Computed values

## step N$_{2}$H$_{4}$* + F* → NH$_{2}$NH* + HF* on Rh(111) with a preadsorbed F coverage of 9.9 nm⁻², A = 1.01 nm²
r2SCAN+rVV10//rev-vdW-DF2 results
remark: the same calculation in rev-vdW-DF2 missed its lab check on clean surfaces' barriers; an adsorbed state may be short-lived; the slab's lower magnetic state isn't used
reverse activation barrier from the separately adsorbed products: 0.84 eV

## dissociation SiH$_{3}$Cl* → SiH$_{2}$Cl* + H* on the mixed Ru/Si-terminated RuSi(110) surface (CsCl structure) precovered with 6.2 CO per nm², A = 0.97 nm²
RPBE//rev-vdW-DF2 results
reverse activation barrier from the separately adsorbed products: 0.93 eV
E$_{a}$,app (from the gas-phase reactant): 0.79 eV
difference in gas-referenced transition-state energy between the covered and clean surfaces (covered − clean): 1.33 eV

## the reaction NiCl2* → NiCl* + Cl* on Ni-terminated δ-Ni2Si(100) (axes b < a < c) precovered with 13.4 Si per nm², 1.05 nm² cell
optB88-vdW//rev-vdW-DF2 results
remark: the same calculation in rev-vdW-DF2 missed its lab check on clean surfaces' barriers; the surface itself rearranges; the saddle is mainly another motion than the bond's breaking
reverse activation barrier from the separately adsorbed products: 0.74 eV

## the reaction SiHCl3* → SiHCl2* + Cl* on Si-terminated CoSi2(111) precovered with 3.4 (EtCp) per nm², 1.49 nm² cell
rev-vdW-DF2 results
remark: this method missed its lab check on clean surfaces' barriers; the layer rearranges into a lower form than its reference; the layer has a lower arrangement that the search missed; the barrier may be too high, as the path starts above the reactants' lowest state; the barrier may be too low, as DFT didn't follow the whole path
reverse activation barrier from the separately adsorbed products: 1.97 eV

## dissociation of adsorbed CH$_{3}$CH$_{2}$I to adsorbed CH$_{3}$CHI and H on Mo(110) with 2.3 preadsorbed acetylacetonate ligands per nm², 1.75 nm² cell, acac: acetylacetonate
r2SCAN+rVV10//rev-vdW-DF2 results
remark: the same calculation in rev-vdW-DF2 missed its lab check on clean surfaces' barriers; an adsorbed state may be short-lived; the layer has a lower arrangement that the search missed
reverse activation barrier from the separately adsorbed products: 1.13 eV

## Si$_{3}$H$_{8}$* dissociation to SiH$_{3}$SiH$_{2}$SiH$_{2}$* + H* on the (111) face of Si-terminated NiSi$_{2}$ carrying 1.7 PF$_{3}$ per nm², A = 1.15 nm²
rev-vdW-DF2 results
remark: this method missed its lab check on clean surfaces' barriers; an adsorbed state may be short-lived; only an estimate, as no saddle converged
reverse activation barrier from the separately adsorbed products: 1.45 eV

## Si$_{2}$H$_{6}$* dissociation to 2 SiH$_{3}$* on the Si termination of NbSi$_{2}$(10$\bar{1}$2), precovered with 6.5 Br per nm², A = 1.53 nm²
rev-vdW-DF2 results
remark: this method missed its lab check on clean surfaces' barriers; the surface itself rearranges; the layer rearranges into a higher form than its reference, and a lower one may exist; only an estimate, as no saddle converged
reverse activation barrier from the separately adsorbed products: 1.90 eV
E$_{a}$,app (from the gas-phase reactant): 1.27 eV

## HCOOH* → CHOH* + O* on EtCp-precovered Ru(10$\bar{1}$5) (1.8 EtCp/nm²), A = 1.69 nm²
r2SCAN+rVV10//rev-vdW-DF2 results
remark: the same calculation in rev-vdW-DF2 missed its lab check on clean surfaces' barriers
reverse activation barrier from the separately adsorbed products: 1.78 eV

## dissociation of SiH$_{2}$I$_{2}$* into SiHI$_{2}$* and H* on the Si-terminated Mo$_{3}$Si(110) surface precovered with 8.9 Si atoms/nm², A = 1.35 nm²
rev-vdW-DF2 results
remark: this method missed its lab check on clean surfaces' barriers; an adsorbed state may be short-lived; DFT didn't follow the whole path
reverse activation barrier from the separately adsorbed products: 1.13 eV

## surface reaction SiH$_{3}$Cl* → SiH$_{2}$Cl* + H* on CoSi (100), Co/Si-terminated, carrying 1.9 EtCp per nm² beforehand, A = 1.56 nm²
rev-vdW-DF2 results
remark: this method missed its lab check on clean surfaces' barriers
reverse activation barrier from the separately adsorbed products: 0.48 eV
E$_{a}$,app (from the gas-phase reactant): -1.17 eV

## the reaction EtCpH* → (EtCp)* + H* on Ni/Si-terminated NiSi(111) precovered with 1.9 (EtCp) per nm², 1.54 nm² cell, EtCpH: 1-ethylcyclopentadiene
RPBE//rev-vdW-DF2 results
reverse activation barrier from the separately adsorbed products: 1.35 eV

## reaction SiH3CH3* → CH3* + SiH3* on Si-terminated tetragonal MoSi2(112) precovered with 3.6 (Cp) per nm², A = 1.65 nm²
r2SCAN+rVV10//rev-vdW-DF2 results
remark: the same calculation in rev-vdW-DF2 missed its lab check on clean surfaces' barriers; the layer rearranges into a higher form than its reference, and a lower one may exist; the barrier may be too high, as the path starts above the reactants' lowest state; the search may have missed a lower arrangement of the layer
reverse activation barrier from the separately adsorbed products: 2.83 eV